Simulation summary

Task: estimate the r²SCAN+rVV10 shifted to the HSE06 gap result for C6H7ClCoN2O3 [P2_1/c, No. 14].
Answer: n(0) 1.79, electronic contribution to the dielectric constant 3.19, refractive index n (λ = 589 nm) 1.85, Δn(λ → ∞) 0.233, Δn at 589 nm 0.294 and V-number 13

Q: What does r²SCAN shifted to the HSE06 gap give for PON [Cc]?
A: The n(0) is 1.79, the electronic contribution to the dielectric constant is 3.21, the refractive index n (λ = 589 nm) is 1.81, the Δn(λ → ∞) is 0.104, the Δn at 589 nm is 0.112 and the V-number is 57.

Task: estimate the r²SCAN+rVV10 shifted to the HSE06 gap result for C20H23N3O6S2 [P1].
Answer: n(0) 1.99, electronic contribution to the dielectric constant 3.96, refractive index n (λ = 589 nm) 2.65, Δn(λ → ∞) 0.791, Δn at 589 nm 2.158 and absorption threshold for vertical transitions at α = 1 μm⁻¹ 1.62 eV

Q: What does r²SCAN shifted to the HSE06 gap give for BaMoN3 [C2/m, No. 12]?
A: The n(0) is 3.09, the electronic contribution to the dielectric constant is 9.53, the refractive index n (λ = 589 nm) is 2.93, the Δn(λ → ∞) is 1.022, the Δn at 589 nm is 1.193 and the absorption threshold for vertical transitions at α = 1 μm⁻¹ is 1.28 eV.